Computed values

Task: estimate the DFT-PBE result for CaNi2Ge2 (space group I4/mmm).
Answer: cell volume per atom 17 Å³ per atom